crystal & space group & theory & log moment slope with log volume & hydrostatic bulk modulus [GPa] \\
\hline
Ti2FeIr2AuAl2 & P-4m2 & r²SCAN & 2.36 & 195 \\
Zr6CuZn & Pm-3 & r²SCAN & 3.41 & 102 \\